Simulation summary

crystal	method	remark	thermochemical threshold energy at 0 K [eV]
the gas-phase dissociative ionization e⁻ + Sn(OMe)3 → Sn(OMe)2 + OCH3⁺ (rearranged) + 2 e⁻	r²SCAN-D4//ωB97X-D3(BJ)	not checked against measurements	8.67